formula	theory	nearest Al neighbor distance at the minimum-energy binding site [Å]	zad − z_top(clean) at the lowest-energy site [Å]	size of the adatom's Hirshfeld spin moment at its lowest-energy binding site [μ_B]	hcp-hollow energy minus fcc-hollow energy [eV]
Cu monomer on Al(111)	r2SCAN+rVV10	2.38	1.67	0.00	0.002